dangling bond on an N atom bonded to three Ga, near Si<sub>3</sub>N<sub>4</sub>/polar-GaN interfaces, 0.9 Å into the GaN from interface 2, the N face, (000-1), of GaN against Si3N4, total charge 0, reaction: N• + H2 → N-H + H; HISS (remark: one path at one site in one model; the released atom ends up bonded, not free; an end point may not be fully relaxed; not checked against measurements); ΔE<sub>IS</sub> vs. DB⁰ + H<sub>2</sub>(g) 0.12 eV; reaction energy from isolated reactants to isolated products -0.41 eV
Ge dangling bond with three Ge back-bonds in the near-interface region of Ge(001) covered by GeO<sub>2</sub>, 1.5 Å into the Ge from interface 2, total charge 0, reaction: Ge• + H2 → Ge-H + H; r2SCAN+rVV10 (remark: one path at one site in one model; the released atom ends up bonded, not free; the reactants have a lower arrangement; not checked against measurements); ΔE<sub>IS</sub> vs. DB⁰ + H<sub>2</sub>(g) 0.13 eV
N DB with two Si back bonds near the Si<sub>3</sub>N<sub>4</sub>/Al<sub>0.25</sub>Ga<sub>0.75</sub>N interfaces on the polar faces, 5.5 Å into the amorphous Si3N4 from interface 1, the metal face, (0001), of Al0.25Ga0.75N against Si3N4, total charge 0, reaction: N• + H2 → N-H + H; HISS (remark: one path at one site in one model; an end point may not be fully relaxed; not checked against measurements); ΔE<sub>IS</sub> vs. DB⁰ + H<sub>2</sub>(g) 1.08 eV; reaction energy from isolated reactants to isolated products -0.37 eV
Si-centred dangling bond with mixed Si₂Ge back-bonding in HfO<sub>2</sub>/SiO<sub>2</sub>/Si<sub>0.5</sub>Ge<sub>0.5</sub>(001) strained to Si, 0.5 Å into the Si0.5Ge0.5 from interface 1, the upper (001) face of Si0.5Ge0.5 against SiO2, total charge 0, reaction: Si• + H2 → Si-H + H; hybrid DFT (HSE06) (remark: one path at one site in one model; the bonds that change differ from those named; the released atom ends up bonded, not free; this method missed its lab check); ΔE<sub>IS</sub> vs. DB⁰ + H<sub>2</sub>(g) -0.20 eV; apparent activation energy relative to the separated neutral dangling bond and gas-phase H<sub>2</sub> 1.23 eV; energy of the final state with respect to the neutral dangling bond plus free H<sub>2</sub> 0.01 eV; reaction energy from isolated reactants to isolated products 1.07 eV
a C dangling bond (backed by three Si, a C adatom on the hollow site) near the interface of SiO2 on the polar faces of 4H-SiC (model 4), 0.5 Å into the amorphous SiO2 from interface 1, the Si face, (0001), of 4H-SiC against SiO2, total charge 0, reaction: C• + H2 → C-H + H; LC-ωPBE (remark: one path at one site in one model; the released atom ends up bonded, not free; the same calculation in HSE06 missed its lab check); ΔE<sub>IS</sub> vs. DB⁰ + H<sub>2</sub>(g) 0.11 eV; apparent activation energy relative to the separated neutral dangling bond and gas-phase H<sub>2</sub> 0.63 eV; energy of the final state with respect to the neutral dangling bond plus free H<sub>2</sub> -2.49 eV; reaction energy from isolated reactants to isolated products -0.20 eV
near-interface Si dangling bond backed by three O, SiO<sub>2</sub> on Si<sub>0.75</sub>Ge<sub>0.25</sub>(110) strained to Si, 4.3 Å into the amorphous SiO2 from interface 2, total charge 0, reaction: Si• + H2 → Si-H + H; RPBE (remark: one path at one site in one model; the reactants have a lower arrangement; the same calculation in HSE06 missed its lab check); ΔE<sub>IS</sub> vs. DB⁰ + H<sub>2</sub>(g) 0.66 eV
near-interface trivalent germanium (two Ge back bonds, one O back bond), Al<sub>2</sub>O<sub>3</sub> on Ge(001), 0.9 Å into the Ge from interface 1, the upper (001) face of Ge against Al2O3, total charge 0, reaction: Ge• + H2 → Ge-H + H; LC-ωPBE (remark: one path at one site in one model; the released atom ends up bonded, not free; not checked against measurements); ΔE<sub>IS</sub> vs. DB⁰ + H<sub>2</sub>(g) 0.08 eV; apparent activation energy relative to the separated neutral dangling bond and gas-phase H<sub>2</sub> 1.16 eV; reaction energy from isolated reactants to isolated products 1.21 eV
near-interface N dangling bond with mixed back bonds (two Al, one Ga) for SiO<sub>2</sub> on polar-oriented Al<sub>0.25</sub>Ga<sub>0.75</sub>N, 0.8 Å into the Al0.25Ga0.75N from interface 2, the N face, (000-1), of Al0.25Ga0.75N against SiO2, total charge 0, reaction: N• + H2 → N-H + H; DFT (r2SCAN) (remark: one path at one site in one model; not checked against measurements); ΔE<sub>IS</sub> vs. DB⁰ + H<sub>2</sub>(g) 0.60 eV; apparent activation energy relative to the separated neutral dangling bond and gas-phase H<sub>2</sub> 0.66 eV; energy of the final state with respect to the neutral dangling bond plus free H<sub>2</sub> 0.11 eV; reaction energy from isolated reactants to isolated products -0.10 eV
HfO2/SiO2 on Si(110), Si dangling bond (backed by three Si, a centre of the Pb family) near the interface, 0.9 Å into the Si from interface 1, the upper (110) face of Si against SiO2, total charge 0, reaction: Si• + H2 → Si-H + H; DFT (r2SCAN) (remark: one path at one site in one model; the released atom ends up bonded, not free; the same calculation in HSE06 missed its lab check); ΔE<sub>IS</sub> vs. DB⁰ + H<sub>2</sub>(g) 0.39 eV; apparent activation energy relative to the separated neutral dangling bond and gas-phase H<sub>2</sub> 1.73 eV; energy of the final state with respect to the neutral dangling bond plus free H<sub>2</sub> 0.79 eV; reaction energy from isolated reactants to isolated products 1.66 eV
near-interface trivalent germanium (two Ge back bonds, one O back bond), HfO<sub>2</sub> on Ge(001), 0.4 Å into the Ge from interface 2, the lower (001) face of Ge against HfO2, total charge 0, reaction: Ge• + H2 → Ge-H + H; DFT (r2SCAN) (remark: one path at one site in one model; the released atom ends up bonded, not free; the start is hardly a minimum; not checked against measurements); ΔE<sub>IS</sub> vs. DB⁰ + H<sub>2</sub>(g) 0.79 eV
C dangling bond (backed by three C) near the interface of SiO2 on diamond(111), 0.8 Å into the diamond from interface 2, total charge 0, reaction: C• + H2 → C-H + H; LC-ωPBE (remark: one path at one site in one model; not checked against measurements); ΔE<sub>IS</sub> vs. DB⁰ + H<sub>2</sub>(g) 0.74 eV; apparent activation energy relative to the separated neutral dangling bond and gas-phase H<sub>2</sub> 0.89 eV; energy of the final state with respect to the neutral dangling bond plus free H<sub>2</sub> 0.42 eV; reaction energy from isolated reactants to isolated products -0.05 eV
near-interface trivalent silicon (two Si back bonds, one O back bond), Al<sub>2</sub>O<sub>3</sub> on Si(001), 0.6 Å into the Si from interface 2, the lower (001) face of Si against Al2O3, total charge 0, reaction: Si• + H2 → Si-H + H; RPBE (remark: one path at one site in one model; the released atom ends up bonded, not free; the same calculation in HSE06 missed its lab check); ΔE<sub>IS</sub> vs. DB⁰ + H<sub>2</sub>(g) 0.42 eV; apparent activation energy relative to the separated neutral dangling bond and gas-phase H<sub>2</sub> 1.22 eV; reaction energy from isolated reactants to isolated products 1.30 eV
a Si dangling bond (backed by three Si) near the interface of SiO2 on Si(001) (model 3), 0.8 Å into the Si from interface 2, total charge 0, reaction: Si• + H2 → Si-H + H; DFT (r2SCAN) (remark: one path at one site in one model; the same calculation in HSE06 missed its lab check); ΔE<sub>IS</sub> vs. DB⁰ + H<sub>2</sub>(g) 0.25 eV; reaction energy from isolated reactants to isolated products 1.28 eV
threefold-coordinated Ga atom with one dangling bond and three N neighbours, near the interface between SiO<sub>2</sub> and GaN(1-100), 0.7 Å into the GaN from interface 1, total charge 0, reaction: Ga• + H2 → Ga-H + H; hybrid DFT (HSE06) (remark: one path at one site in one model; not checked against measurements); ΔE<sub>IS</sub> vs. DB⁰ + H<sub>2</sub>(g) 0.47 eV; reaction energy from isolated reactants to isolated products 1.21 eV
threefold-coordinated N with a dangling bond (bonded to three Ga) near the Al<sub>2</sub>O<sub>3</sub>/GaN(0001) interface, 1.1 Å into the GaN from interface 2, the N face, (000-1), of GaN against Al2O3, total charge 0, reaction: among the atoms of N• + H2, a step that breaks N-H and forms N-H; RPBE (remark: one path at one site in one model; not checked against measurements); ΔE<sub>IS</sub> vs. DB⁰ + H<sub>2</sub>(g) 0.75 eV; energy of the final state with respect to the neutral dangling bond plus free H<sub>2</sub> 0.75 eV; reaction energy from isolated reactants to isolated products 0.02 eV
threefold-coordinated Ga atom with one dangling bond and three As neighbours, near the interface between HfO<sub>2</sub> and GaAs(110), 1.0 Å into the GaAs from interface 1, the upper (110) face of GaAs against HfO2, total charge 0, reaction: Ga• + H2 → Ga-H + H; DFT (r2SCAN) (remark: one path at one site in one model; the H2 is bound to the site; the released atom ends up bonded, not free; not checked against measurements); ΔE<sub>IS</sub> vs. DB⁰ + H<sub>2</sub>(g) 0.32 eV; apparent activation energy relative to the separated neutral dangling bond and gas-phase H<sub>2</sub> 1.04 eV; reaction energy from isolated reactants to isolated products 1.52 eV
threefold-coordinated Ge with two Si and one Ge neighbours and an unpaired dangling bond, near SiO<sub>2</sub> on relaxed Si<sub>0.25</sub>Ge<sub>0.75</sub>(001), 0.9 Å into the Si0.25Ge0.75 from interface 1, total charge 0, reaction: Ge• + H2 → Ge-H + H; LC-ωPBE (remark: one path at one site in one model; the released atom ends up bonded, not free; the same calculation in HSE06 missed its lab check); ΔE<sub>IS</sub> vs. DB⁰ + H<sub>2</sub>(g) 0.06 eV; apparent activation energy relative to the separated neutral dangling bond and gas-phase H<sub>2</sub> 1.14 eV; reaction energy from isolated reactants to isolated products 1.13 eV
a Ga dangling bond (backed by two As and one O) near the interface of Al2O3 on cation-terminated In0.5Ga0.5As(001), 0.5 Å into the In0.5Ga0.5As from interface 1, the upper cation-terminated (001) face of In0.5Ga0.5As against Al2O3, total charge 0, reaction: Ga• + H2 → Ga-H + H; RPBE (remark: one path at one site in one model; the released atom ends up bonded, not free; not checked against measurements); ΔE<sub>IS</sub> vs. DB⁰ + H<sub>2</sub>(g) 0.22 eV; apparent activation energy relative to the separated neutral dangling bond and gas-phase H<sub>2</sub> 1.14 eV; reaction energy from isolated reactants to isolated products 1.76 eV
an In dangling bond (backed by two As and one O) near the interface of HfO2 on In-terminated InAs(001), 0.3 Å into the InAs from interface 1, the upper cation-terminated (001) face of InAs against HfO2, total charge 0, reaction: In• + H2 → In-H + H; r2SCAN+rVV10 (remark: one path at one site in one model; the released atom ends up bonded, not free; an end point may not be fully relaxed; not checked against measurements); ΔE<sub>IS</sub> vs. DB⁰ + H<sub>2</sub>(g) 0.07 eV; apparent activation energy relative to the separated neutral dangling bond and gas-phase H<sub>2</sub> 1.35 eV; reaction energy from isolated reactants to isolated products 1.98 eV
near-interface Si dangling bond with three C back-bonds at Al<sub>2</sub>O<sub>3</sub>/4H-SiC(0001), 0.8 Å into the 4H-SiC from interface 1, the Si face, (0001), of 4H-SiC against Al2O3, total charge 0, reaction: Si• + H2 → Si-H + H; LC-ωPBE (remark: one path at one site in one model; the same calculation in HSE06 missed its lab check); ΔE<sub>IS</sub> vs. DB⁰ + H<sub>2</sub>(g) 0.25 eV; apparent activation energy relative to the separated neutral dangling bond and gas-phase H<sub>2</sub> 0.76 eV; energy of the final state with respect to the neutral dangling bond plus free H<sub>2</sub> 0.61 eV; reaction energy from isolated reactants to isolated products 0.53 eV
DB_As (back bonds to two Ga) near the interface between Al<sub>2</sub>O<sub>3</sub> and (001)-oriented GaAs with As termination, 0.7 Å into the GaAs from interface 1, the upper As-terminated (001) face of GaAs against Al2O3, total charge 0, reaction: As• + H2 → As-H + H; hybrid DFT (HSE06) (remark: one path at one site in one model; the released atom ends up bonded, not free; not checked against measurements); ΔE<sub>IS</sub> vs. DB⁰ + H<sub>2</sub>(g) 0.23 eV; reaction energy from isolated reactants to isolated products 1.69 eV
threefold-coordinated N with a dangling bond (bonded to three Ga) near the Al<sub>2</sub>SiO<sub>5</sub>/GaN(0001) interface, 1.0 Å into the GaN from interface 2, the N face, (000-1), of GaN against Al2SiO5, total charge 0, reaction: N• + H2 → N-H + H; DFT (r2SCAN) (remark: one path at one site in one model; not checked against measurements); ΔE<sub>IS</sub> vs. DB⁰ + H<sub>2</sub>(g) 0.13 eV; apparent activation energy relative to the separated neutral dangling bond and gas-phase H<sub>2</sub> 0.35 eV; energy of the final state with respect to the neutral dangling bond plus free H<sub>2</sub> -0.21 eV; reaction energy from isolated reactants to isolated products -0.14 eV
threefold-coordinated Ga atom with one dangling bond and three N neighbours, near the interface between Al<sub>2</sub>O<sub>3</sub> and Al<sub>0.25</sub>Ga<sub>0.75</sub>N(0001), 0.9 Å into the Al0.25Ga0.75N from interface 1, the Ga face, (0001), of Al0.25Ga0.75N against Al2O3, total charge 0, reaction: Ga• + H2 → Ga-H + H; hybrid DFT (HSE06) (remark: one path at one site in one model; not checked against measurements); ΔE<sub>IS</sub> vs. DB⁰ + H<sub>2</sub>(g) 0.91 eV; apparent activation energy relative to the separated neutral dangling bond and gas-phase H<sub>2</sub> 1.58 eV; reaction energy from isolated reactants to isolated products 1.30 eV
threefold-coordinated Ge with two Si and one Ge neighbours and an unpaired dangling bond, near SiO<sub>2</sub> on relaxed Si<sub>0.5</sub>Ge<sub>0.5</sub>(001), 1.4 Å into the Si0.5Ge0.5 from interface 1, total charge 0, reaction: Ge• + H2 → Ge-H + H; HISS (remark: one path at one site in one model; the released atom ends up bonded, not free; an end point may not be fully relaxed; the same calculation in HSE06 missed its lab check); ΔE<sub>IS</sub> vs. DB⁰ + H<sub>2</sub>(g) 0.20 eV; apparent activation energy relative to the separated neutral dangling bond and gas-phase H<sub>2</sub> 1.55 eV; energy of the final state with respect to the neutral dangling bond plus free H<sub>2</sub> 0.59 eV; reaction energy from isolated reactants to isolated products 1.38 eV